Simulation summary

## Nb2AlC MAX phase (P63/mmc), Cd substituting for Al, 12.5% Cd
r2SCAN+SOC results
density of states within about 0.4 eV of the Fermi level: 0.364 states/eV per atom

## Al5 Hf1 Ir1 (P4/mmm, tetragonal)
r2SCAN+SOC results
density of states within about 0.4 eV of the Fermi level: 0.308 states/eV per atom

## Al1 B8 Mg2 Ta1 (P6/mmm, hexagonal), neutral antisite Mg on the Al sublattice, 48-site supercell
DFT (PBEsol) results
density of states within about 0.4 eV of the Fermi level: 0.171 states/eV per atom

## Ga3 Ir2 Ti3 (P6̄2m, hexagonal), neutral antisite Ti on the Ga sublattice, 24-site supercell
DFT (PBEsol) results
density of states within about 0.4 eV of the Fermi level: 0.699 states/eV per atom

## Al1 Mn1 Ni1 Ru1 (F4̄3m, cubic), neutral antisite Al on the Ru sublattice, 32-site supercell
r2SCAN meta-GGA results
density of states within about 0.4 eV of the Fermi level: 0.431 states/eV per atom
spin polarisation near the Fermi level: 68.86 %
net spin moment of the cell: 33.09 μB
largest spin moment on one atom: 3.559 μB

## Sc4AsTeSe3 (Cm)
HSE06 hybrid DFT results
density of states within about 0.4 eV of the Fermi level: 0.276 states/eV per atom
energy of mixing from Sc4AsSe4 and Sc4AsTe4 in the I4/m structure: 22.51 meV/atom

## HfZr2Cu (P4/mmm), V substituting for Hf, 1 in 8
r2SCAN+D3(BJ)-ATM results
density of states within about 0.4 eV of the Fermi level: 0.866 states/eV per atom

## Zr2InAl (P4/mmm)
DFT (PBEsol) results
density of states within about 0.4 eV of the Fermi level: 0.652 states/eV per atom